Calculated properties

formula	symmetry	case	theory	remark	result
monoclinic CdZn$_3$Se$_4$	Cm	B substitutional on Zn (site 1 of 3), 1 of 12 replaced	r2SCAN+D4	-	substitution energy E$_{sub}$ 3.77 eV
Hf2MoZn2	Cmmm	W substituting for Mo, 1 in 7	DFT (r2SCAN)	-	lattice parameter a 3.663 angstrom; lattice constant b 14.35 angstrom; lattice parameter c 3.368 angstrom; ⟨d$_{NN}$⟩ (dopant site, 10-fold coordination) 2.903 angstrom; lattice volume change on a per-atom basis -0.009 %
tetragonal V$_2$Pt$_9$Ag	P4/mmm	neutral Pt monovacancy (site 3 of 4), 24-atom supercell, referenced to the pure elements	DFT (PBEsol)	-	defect formation enthalpy ΔH$_f$ 1.89 eV
trigonal MgCd$_2$S$_3$	P3m1	Bi substitutional on S (site 1 of 6), 1 of 18 replaced	DFT (PBEsol)	-	calculated max. energy gap near E$_F$ 0.750 eV; calculated HOMO-LUMO energy gap ΔE$_{HL}$ 0.000 eV
WTi2O6	-	(10-10) film, about 13 Å thick (on the ordered crystal's own axes), with Mo for the outermost Ti	DFT (r2SCAN)	-	net spin moment 0.14 μB per atom
triclinic Ba$_8$IrO$_2$	P-1	neutral Ba monovacancy (4-fold site), 33-atom supercell, referenced to the pure elements	hybrid DFT (HSE06)	doubtful: it includes the strain energy of another functional's geometry	defect formation enthalpy ΔH$_f$ 1.17 eV
rhombohedral SbSe$_2$	R-3m	free-standing 2D crystal, 2L	r2SCAN+D3(BJ)	-	mean density of states in a window of roughly ±0.2 eV centred on E$_F$ 0.643 states/eV per atom
tetragonal Ca$_4$AuZn	P4/mmm	-	PBEsol+D3(BJ)	-	mean density of states in a window of roughly ±0.4 eV centred on E$_F$ 0.811 states/eV per atom
rhombohedral Ti$_3$MoC$_3$N	R3m	(11-20) surface plane, 4.5 Å thick film	PET-OMat-S (machine-learned potential)	-	surface energy per unit area 3.05 J m-2
In3Ga4P6As	Cm	neutral In vacancy (site 2 of 3), 28-atom cell	N12	-	calculated max. energy gap near E$_F$ 0.955 eV; calculated HOMO-LUMO energy gap ΔE$_{HL}$ 0.000 eV
CdI2-type SiS$_2$	-	free-standing 2D crystal, 1 layer thick	rMS-RPBEl	-	electron affinity 4.60 eV
orthorhombic Fr$_2$PdSe$_2$	Immm	P substitutional on Se, 1 of 14 replaced	DFT (r2SCAN)	-	calculated max. energy gap near E$_F$ 0.550 eV; calculated HOMO-LUMO energy gap ΔE$_{HL}$ 0.550 eV